Calculated properties

| compound | system | theory | remark | result |
|---|---|---|---|---|
| low-density amorphous InGaZnO4 (5.53 g/cm³) | O atom (bonded to 3 In and 1 Zn; 2.91 Å from the defect) at an O vacancy holding one H (charge +1; as H on metal; the missing O was bonded to 2 In and 1 Zn; nearest metals In at 2.1 Å, In at 2.1 Å, Zn at 2.7 Å, Zn at 3.6 Å and Zn at 3.6 Å) | HSE06 on r2SCAN geometries | such values missed their lab check; a learned potential made the glass | quadrupole coupling C_Q of ¹⁷O -1.91 MHz |
| amorphous In-Ga oxide (In:Ga = 3:1) | O atom (bonded to 2 In and 1 Ga; 2.12 Å from the defect) at interstitial H (charge +1; as a hydroxyl; nearest metals Ga at 2.5 Å, In at 2.7 Å, Ga at 2.9 Å, Ga at 3.2 Å and In at 3.2 Å) | LAK on r2SCAN geometries | such values missed their lab check; a learned potential made the glass | quadrupole coupling C_Q of ¹⁷O 3.64 MHz |
| amorphous oxide with a metal composition of In:Ga:Zn = 3:1:2 | O atom (bonded to 1 In and 2 Ga; 3.11 Å from the defect) at an O vacancy holding one H (charge +1; as H on metal; the missing O was bonded to 1 In, 1 Ga and 2 Zn; nearest metals Zn at 2.0 Å, Zn at 2.0 Å, In at 2.5 Å, Ga at 2.9 Å and Ga at 3.2 Å) | r2SCAN meta-GGA | such values missed their lab check; a learned potential made the glass | quadrupole coupling C_Q of ¹⁷O 5.32 MHz; field-gradient asymmetry η 0.65 |
| amorphous oxide with a metal composition of In:Ga:Zn = 4:1:1 | O atom (bonded to 3 In and 1 Zn at 2.07 to 2.34 Å), defect-free, quenched sample 4 | HSE06 on r2SCAN geometries | such values missed their lab check; a learned potential made the glass; the sign means little, as η is near 1 | quadrupole coupling C_Q of ¹⁷O 3.79 MHz |
| amorphous In-Ga-Zn oxide (In:Ga:Zn = 2:1:1) | O atom (bonded to 2 In and 1 Ga at 1.83 to 2.10 Å), defect-free, quenched sample 7 | HSE06 on r2SCAN geometries | such values missed their lab check; a learned potential made the glass | quadrupole coupling C_Q of ¹⁷O 4.91 MHz |
| amorphous oxide with a metal composition of In:Ga:Zn = 1:1:2 | O atom (bonded to 1 In, 1 Ga and 1 Zn; 2.56 Å from the defect) at interstitial H (charge -1; as H on metal; nearest metals Zn at 1.7 Å, In at 2.1 Å, Zn at 2.3 Å, Ga at 2.6 Å and In at 3.2 Å) | LAK on r2SCAN geometries | such values missed their lab check; a learned potential made the glass; usually not the lowest form at this charge | quadrupole coupling C_Q of ¹⁷O 4.43 MHz |
| amorphous In-Ga-Zn oxide (In:Ga:Zn = 5:1:3) | O atom (bonded to 3 In; 2.99 Å from the defect) at an O vacancy holding one H (charge -1; as H on metal; the missing O was bonded to 1 Ga and 2 Zn; nearest metals Zn at 2.0 Å, Zn at 2.0 Å, Ga at 2.1 Å, In at 2.6 Å and Ga at 3.3 Å) | LAK on r2SCAN geometries | such values missed their lab check; a learned potential made the glass; metals trap two of the electrons, and in HSE06 such forms are almost never as stable as charge +1 | quadrupole coupling C_Q of ¹⁷O 5.08 MHz |
| amorphous In-Zn oxide (In:Zn = 1:5) | O atom (bonded to 4 Zn at 1.91 to 2.02 Å), defect-free, quenched sample 2 | r2SCAN meta-GGA | such values missed their lab check; a learned potential made the glass | quadrupole coupling C_Q of ¹⁷O 3.34 MHz; field-gradient asymmetry η 0.53 |